DFT results

| Compound | System | Method | Remark | Quadrupole interaction constant C_Q of the ⁷¹Ga nucleus [MHz] | Asymmetry parameter of the nuclear quadrupole interaction |
|---|---|---|---|---|---|
| InGaZnO<sub>4</sub> (amorphous, low density, 5.53 g/cm³) | Ga atom (bonded to 4 O; 3.58 Å from the defect) at an O vacancy (charge +2; the missing O was bonded to 1 In, 1 Ga and 1 Zn; nearest metals Ga at 2.0 Å, Zn at 2.1 Å, In at 2.3 Å, Ga at 2.6 Å and Ga at 3.3 Å) | r2SCAN meta-GGA | such values missed their lab check; a learned potential made the glass; includes a lasting rearrangement of the glass | 22.1 | 0.29 |